Formula & Space group & System & Method & Remark & Result \\
\hline
Sc$_2$Y$_2$Ge$_2$N & I4/mmm & - & r2SCAN+SOC & - & DOS within ~0.4 eV of E$_F$ 0.613 states/eV per atom \\
CuNi$_4$Y$_2$P$_3$ & P-4m2 & neutral Cu antisite on the Ni site (site 3 of 3), 40-atom cell, from the pure elements & PBEsol & - & energy of formation 0.8 eV \\
BiCa$_4$Te$_2$I & I4/mmm & - & vdW-DF2 & doubtful & orientationally averaged effective hole mass (harmonic average) 0.416 m₀ \\
ZnAgHf & - & slab cut parallel to the (11-20) plane, about 9 Å thick & r2SCAN & - & DOS within ~0.2 eV of E$_F$ 0.926 states/eV per atom \\
ordered MgAl$_{0.5}$Ga$_{1.5}$O$_4$ & R-3m & - & HSE06 & - & G$_H$ 90.84 GPa; isotropic Young's modulus in the Voigt–Reuss–Hill (VRH) scheme 235.3 GPa; energy relative to the composition-weighted average of MgAl$_2$O$_4$ and MgGa$_2$O$_4$ in their Fd-3m forms 5.742 meV/atom; ν$_H$ 0.295; isotropic aggregate V$_P$ 8.045 km/s; transverse wave speed c$_T$ in a polycrystalline solid 4.338 km/s \\
1T-NbTe2 & P-3m1 & Sn substituting for Te, 25% Sn & PBEsol+DMFT & - & largest long-lived d-shell local moment in the paramagnetic state 0.137 μB; largest instantaneous d-shell magnetic moment 1.772 μB \\
Al$_2$NbZr$_3$C$_2$ & P3m1 & (11-20) face, 4.8 Å film & r2SCAN+D3(BJ) & - & work function φ 3.5 eV \\
Rh2Zn & I4/mmm & (001) surface, 10.9 Å film & r2SCAN+rVV10 & - & work function φ 5.2 eV \\